ordered In0.5GaAl0.5S3 (#15) was studied in DFT-PBEsol, where its formation energy from the elements equals -0.75 eV/atom.
Within hybrid DFT (HSE06), NbVB (#139) (remark: doubtful: it includes the strain energy of another functional's geometry) is found to have a formation energy from the elements of -0.71 eV/atom.
ordered K0.5Rb0.5SeO4F (#1) was studied in DFT (r2SCAN) (remark: doubtful: it includes the strain energy of another functional's geometry), where its formation energy from the elements equals -0.94 eV/atom.
Within DFT-PBEsol, Pd4Cu3Sn2 (#12) is found to have a formation energy from the elements of -0.35 eV/atom.
SnGe3PbC5 (#160) was studied in DFT (LDA) (remark: doubtful: it includes the strain energy of another functional's geometry), where its formation energy from the elements equals 0.86 eV/atom.
MgZr3Pt2PdAl2 (#38) was studied in DFT-PBEsol, where its formation energy from the elements equals -0.86 eV/atom.
Ca2NiAgC (#123) was studied in DFT-PBEsol, where its formation energy from the elements equals -0.16 eV/atom.
CuSiAsS (#160) was studied in DFT-PBEsol, where its formation energy from the elements equals -0.30 eV/atom.